Computed values

formula & symmetry & functional & formation enthalpy [eV per atom] \\
\hline
hexagonal Na6SnSb & P-6m2, no. 187 & GGA-PBEsol & -0.3 \\
monoclinic LiHgB3O6 & C2/m, no. 12 & HSE & -2.1 \\
orthorhombic AsTeI & Pnma, no. 62 & r2SCAN+rVV10 & -0.1 \\
tetragonal ZnBe4S5 & I-4, no. 82 & HSE & -1.1 \\
orthorhombic NbOBr2F & Imm2, no. 44 & r2SCAN+D4 & -2.1 \\
hexagonal Hf6CoAl2 & P-62m, no. 189 & r²SCAN & -0.3 \\
orthorhombic Nd14Ti15O39S12 & Cmm2, no. 35 & r²SCAN & -3.2 \\
ScAl3(BO3)4 & R32 & r²SCAN & -3.0 \\